r2SCAN+rVV10 run on monoclinic SbAs3Se6 (P2_1/m, #11) finished: shear modulus of elasticity = 11 GPa, modulus of elasticity = 30 GPa
DFT-r2SCAN run on cubic LiCd7 (Fm-3m, #225) finished: shear modulus of elasticity = 8 GPa, modulus of elasticity = 22 GPa
r2SCAN+rVV10 run on monoclinic CsSn6Te8 (C2/m, #12) finished: shear modulus of elasticity = 9 GPa, modulus of elasticity = 23 GPa
DFT-r2SCAN run on rhombohedral Cs2Zr(BO3)2 (R-3m, #166) finished: shear modulus of elasticity = 34 GPa, modulus of elasticity = 81 GPa
r2SCAN+rVV10 run on tetragonal ordered Mg0.25Hg0.25Zn0.5Te (I-42m, #121) finished: shear modulus of elasticity = 18 GPa, modulus of elasticity = 47 GPa
DFT-r2SCAN run on Bi2Ti4O11 (C2/c) finished: shear modulus of elasticity = 68 GPa, modulus of elasticity = 172 GPa
DFT-r2SCAN run on tetragonal Zr2Pd3Cu (P4mm, #99) finished: shear modulus of elasticity = 60 GPa, modulus of elasticity = 159 GPa
DFT-r2SCAN run on Y4PtAl (F-43m) finished: shear modulus of elasticity = 28 GPa, modulus of elasticity = 74 GPa
r2SCAN+rVV10 run on tetragonal AgCu2AsTe4 (I-42m, #121) finished: shear modulus of elasticity = 18 GPa, modulus of elasticity = 50 GPa
DFT-PBEsol run on B1 YTe finished: shear modulus of elasticity = 24 GPa, modulus of elasticity = 64 GPa
DFT-r2SCAN run on BiTeSe (C2/m) finished: shear modulus of elasticity = 6 GPa, modulus of elasticity = 15 GPa
DFT-r2SCAN run on orthorhombic Lu2CoGe6 (Amm2, #38) finished: shear modulus of elasticity = 58 GPa, modulus of elasticity = 143 GPa